DFT results

Compound & Symmetry & Case & Method & Remark & Result \\
\hline
β-silicon nitride & P6$_3$/m & Al$_{\mathrm{Si}}$-C$_{\mathrm{N}}$, most stable configuration of each charge state & r2SCAN & not checked against measurements & minimum principal component of the elastic dipole tensor for q = 0 (positive = expansive) -4.3 eV; intermediate eigenvalue of the elastic dipole tensor in charge state 0 (positive for lattice expansion) 13.2 eV; elastic dipole tensor, max. principal value (q = 0, > 0 for expansion) 16.4 eV \\
amorphous In-Ga oxide (In:Ga = 1:2) & - & O atom (neighbours Ga at 1.84 Å (which has 4 O), Ga at 1.87 Å (5 O), Ga at 1.91 Å (4 O)), defect-free, quenched sample 8, 1 eV broadening, energy scale calibrated to ZnO's measured peak & LAK with a full core hole on r2SCAN geometries & not checked against measurements; a learned potential made the glass & X-ray absorption cross section at the single peak of the oxygen K edge 1.53 Mb \\